DFT results

europium silver gallium germanide EuAg<sub>2</sub>GaGe in I4mm by r2SCAN → formation energy from the elements -0.40 eV/atom
intermetallic Ta<sub>2</sub>NiAu in P4mm by revTPSS (remark: doubtful: it includes the strain energy of another functional's geometry) → formation energy from the elements -0.14 eV/atom
ordered Sn<sub>0.375</sub>Si<sub>0.625</sub> in I-42m by HSE06 → formation energy from the elements 0.13 eV/atom
intermetallic TaZnAl<sub>2</sub> in I-4m2 by optB86b-vdW → formation energy from the elements -0.18 eV/atom
Re<sub>3</sub>S<sub>5</sub>Te<sub>3</sub>Ti in P3m1 by r²SCAN+D3(BJ) → formation energy from the elements -0.41 eV/atom
hafnium tin carbide Hf<sub>3</sub>SnC in Pm-3m by LAK → formation energy from the elements -0.40 eV/atom
tungsten titanium silicide WTiSi<sub>4</sub> in P4/nmm by r2SCAN → formation energy from the elements -0.34 eV/atom
RhNiCuSi in F-43m by HSE06 → formation energy from the elements -0.49 eV/atom
MgO<sub>4</sub>Rb<sub>2</sub>Si in I-42m by HSE06 → formation energy from the elements -2.18 eV/atom
Zr4GaC2P in P-6m2 by MS-PBEl → formation energy from the elements -0.97 eV/atom
ordered GeS<sub>0.2</sub>Se<sub>0.4</sub>Te<sub>0.4</sub> in Cm by HSE06 → formation energy from the elements -0.11 eV/atom
Hf2TiSnS4Se4 in C2/m by HSE06+D3(BJ) → formation energy from the elements -1.26 eV/atom